- arsenopyrite-type FeAsTe: r2SCAN hole Fröhlich polaron binding energy 12 meV, electron Fröhlich polaron binding energy 16 meV
- beta-Ca2SiO4 (P21/c): r2SCAN hole Fröhlich polaron binding energy 735 meV, electron Fröhlich polaron binding energy 164 meV
- PbTi2O6 (C2/m): r2SCAN hole Fröhlich polaron binding energy 213 meV, electron Fröhlich polaron binding energy 108 meV
- SbB3O6 (C2): r2SCAN hole Fröhlich polaron binding energy 357 meV, electron Fröhlich polaron binding energy 190 meV
- ordered Mg0.25Zn0.75Se (P-43m): r2SCAN hole Fröhlich polaron binding energy 35 meV, electron Fröhlich polaron binding energy 15 meV
- NaHg2O2I (P6222): r2SCAN hole Fröhlich polaron binding energy 82 meV, electron Fröhlich polaron binding energy 40 meV
- marcasite-type RuTe2 (Pnnm): r2SCAN hole Fröhlich polaron binding energy 6 meV, electron Fröhlich polaron binding energy 9 meV
- wurtzite BP: r2SCAN hole Fröhlich polaron binding energy 1 meV, electron Fröhlich polaron binding energy 1 meV